First-principles data

HfGeTi$_2$O$_8$ (P2), -1.2% (001) biaxial strain by DFT-r2SCAN → a-axis lattice constant 5.304 Å, cell parameter along the b axis 5.310 Å, c-axis lattice parameter 5.647 Å, calculated density 5.611 g/cc, mean NN distance 1.905 Å, shortest Ge–X distance (X in the first shell) 1.885 Å
InAl$_2$P$_3$ (I$\bar{4}$m2), cell parameters taken from InAl$_2$As$_3$ by DFT (LDA) → G$_{VRH}$ 39.85 GPa, Young's modulus E in the Hill approximation 94.61 GPa, elastic constant C$_{11}$ 109.9 GPa, elastic constant C$_{12}$ 10.99 GPa, elastic constant C$_{13}$ 31.11 GPa